Calculations on the etch step (*Si)3Si• + CH3Cl(g) → (*Si)3SiCl + CH3(g) (the dangling bond taking Cl from CH3Cl) on Si(111), with one F on each top Si atom (1.15 nm² cell) with transition-state theory on rev-vdW-DF2//r²SCAN+rVV10 (remark: r2SCAN+rVV10 missed its lab check on barriers; semilocal DFT tends to lower or remove radicals' barriers) yield a log10 of the reaction rate per free site (s⁻¹) from the gas at 1 Torr and 250 °C of 4.2, a log10 of the reaction rate per free site (s⁻¹) from the gas at 1 Torr and 600 °C of 4.0, a log10 k_ads→TS (s⁻¹) at 25 °C, adsorbed state as reactant of 10.0, a log10 k_ads→TS (s⁻¹) at 250 °C, adsorbed state as reactant of 11.1 and a log10 k_ads→TS (s⁻¹) at 600 °C, adsorbed state as reactant of 11.7.